Al2PSb (R3m), neutral Al antisite on the Sb site (site 1 of 2), 72-atom host supercell
functional: PBEsol
remark: doubtful
net μ_spin per cell: 0.500 Bohr magnetons
max. atomic spin moment ms: 0.066 Bohr magnetons

GaAlPSb (P2/m), neutral Ga antisite on the P site, 32-atom host supercell
functional: HSE06
remark: doubtful: a missing or small moment may come from starting with too little spin, or none
net μ_spin per cell: 0.000 Bohr magnetons
max. atomic spin moment ms: 0.000 Bohr magnetons

Al8PAs5Sb2 (Pm), neutral native Al interstitial, 48-atom host supercell
functional: RS-DDH
remark: doubtful
net μ_spin per cell: 1 Bohr magnetons

SrVO3 (P21/m), Bi substituting for V, 1 in 6
functional: MGGAC
net μ_spin per cell: 4.009 Bohr magnetons
max. atomic spin moment ms: 0.962 Bohr magnetons

Sc2Se3 (C2/c), neutral Se vacancy (site 2 of 2), 30-atom cell
functional: PBEsol
remark: doubtful: the moment doesn't fit the electron count, so bands are partly filled on this k-mesh
net μ_spin per cell: 1.04 Bohr magnetons
max. atomic spin moment ms: 0.113 Bohr magnetons

Ga3Al2B3P8 (P222), Ge dopant on a Ga site (site 2 of 2), on 1 of 6 sublattice sites
functional: r2SCAN
remark: doubtful
net μ_spin per cell: 0.184 Bohr magnetons
max. atomic spin moment ms: 0.022 Bohr magnetons

BaV3O8 (P2_1/m), Sr dopant on a Ba site, on 1 of 4 sublattice sites
functional: r²SCAN+rVV10
net μ_spin per cell: 4 Bohr magnetons
max. atomic spin moment ms: 0.708 Bohr magnetons

MnAl5 (P-62m), neutral vacancy on the Al sublattice (next to 10 Al and 2 Mn), 36-atom host supercell
functional: r2SCAN
remark: doubtful: the moment doesn't fit the electron count, so bands are partly filled on this k-mesh
net μ_spin per cell: 1.918 Bohr magnetons
max. atomic spin moment ms: 2.628 Bohr magnetons

AgTeO3 (P2_1/m), As dopant on a Te site (6-fold site), on 1 of 8 sublattice sites
functional: r2SCAN
net μ_spin per cell: 1 Bohr magnetons
max. atomic spin moment ms: 0.182 Bohr magnetons

Ag2CdSnS3Se (Cm), Co dopant on an Ag site, on 1 of 8 sublattice sites
functional: PBEsol+SOC
remark: doubtful: the moment doesn't fit the electron count, so bands are partly filled on this k-mesh
net μ_spin per cell: 2.164 Bohr magnetons
max. atomic spin moment ms: 1.856 Bohr magnetons
maximum absolute site-resolved orbital moment m_orb: 0.164 Bohr magnetons

Sr2Ta2O7 (strontium pyrotantalate) (C2/m), N dopant on an O site (3-fold site), on 1 of 21 sublattice sites
functional: vdW-DF-cx
net μ_spin per cell: 1 Bohr magnetons
max. atomic spin moment ms: 0.699 Bohr magnetons

MnCl4 (manganese tetrachloride) (P2/c), neutral vacancy on the Cl sublattice (1-fold site), 30-atom host supercell
functional: LDA
net μ_spin per cell: 19 Bohr magnetons
max. atomic spin moment ms: 3.833 Bohr magnetons

Y3ScO6 (R-3), Mn dopant on an Y site, 16.7% Mn substitution
functional: MS0
net μ_spin per cell: 4 Bohr magnetons
max. atomic spin moment ms: 3.689 Bohr magnetons

Cs2RbAsF6 (Fm-3m), Pb dopant on an As site, on 1 of 4 sublattice sites
functional: PBEsol
remark: doubtful: the moment doesn't fit the electron count, so bands are partly filled on this k-mesh
net μ_spin per cell: 0.750 Bohr magnetons
max. atomic spin moment ms: 0.162 Bohr magnetons

Rb2PoBr6 (I4/m), neutral vacancy on the Po sublattice, 36-atom host supercell
functional: PBEsol
remark: doubtful: the moment doesn't fit the electron count, so bands are partly filled on this k-mesh
net μ_spin per cell: 1.829 Bohr magnetons
max. atomic spin moment ms: 0.328 Bohr magnetons

In4Al3P7 (R3m), neutral vacancy on the P sublattice (site 5 of 7), 42-atom host supercell
functional: r2SCAN
remark: doubtful: the moment doesn't fit the electron count, so bands are partly filled on this k-mesh
net μ_spin per cell: 0.625 Bohr magnetons
max. atomic spin moment ms: 0.041 Bohr magnetons

ZnTe (P6422), Sn substituting for Te, 1 in 12
functional: LDA
net μ_spin per cell: 0.006 Bohr magnetons
max. atomic spin moment ms: 0.001 Bohr magnetons

K2Li2PbO4 (C2/m), neutral Li vacancy, 27-atom cell
functional: PBEsol
net μ_spin per cell: 1 Bohr magnetons
max. atomic spin moment ms: 0.186 Bohr magnetons

Bi2Ge3O9 (P6_3/m), Ga dopant on a Ge site, on 1 of 6 sublattice sites
functional: r²SCAN+D3(BJ)
remark: doubtful
net μ_spin per cell: 0.419 Bohr magnetons
max. atomic spin moment ms: 0.042 Bohr magnetons

Ca2CoNiN2 (P4_2/mnm), C dopant on a N site, on 1 of 8 sublattice sites
functional: HSE06
remark: doubtful
net μ_spin per cell: 3 Bohr magnetons
max. atomic spin moment ms: 1.728 Bohr magnetons

Na4AgI5 (R-3m), neutral vacancy on the I sublattice (site 1 of 3), 30-atom host supercell
functional: r2SCAN
net μ_spin per cell: 1 Bohr magnetons
max. atomic spin moment ms: 0.031 Bohr magnetons

Sb2SnSe5 (P1), neutral vacancy on the Sb sublattice (site 1 of 2), 32-atom host supercell
functional: r²SCAN+rVV10
net μ_spin per cell: 1 Bohr magnetons
max. atomic spin moment ms: 0.343 Bohr magnetons

Cd3Ga2GeO8 (Cm), neutral vacancy on the Cd sublattice (site 2 of 3), 28-atom host supercell
functional: PBEsol
net μ_spin per cell: 2 Bohr magnetons
max. atomic spin moment ms: 0.569 Bohr magnetons

Cd2Zn2SSe3 (Amm2), neutral vacancy on the Zn sublattice (next to 4 Se), 32-atom host supercell
functional: PBEsol
remark: doubtful: the moment doesn't fit the electron count, so bands are partly filled on this k-mesh
net μ_spin per cell: 0.590 Bohr magnetons
max. atomic spin moment ms: 0.077 Bohr magnetons